DFT results

aqueous reaction of water with the SiBN model cluster Si(NH2)3-NHBH2 that breaks the Si–N bond, associative pathway in pure water, 3 extra explicit H2O / LC-ωPBE-D3(BJ)/SMD//B3LYP-D4 (remark: this method missed its lab check) / Gibbs energy of the product complex relative to the separated reactants (25 °C): -68.6 kJ/mol
single In atom on free-standing ML 1T-PtSe2 with a top-bottom Se vacancy pair at the shortest possible separation, adsorption site, 46-atom periodic sheet / HSE06+rVV10 on r²SCAN+rVV10 geometries / highest filled level relative to the vacuum (on the atom's side): -5.56 eV / lowest empty level relative to the vacuum (on the atom's side): -4.57 eV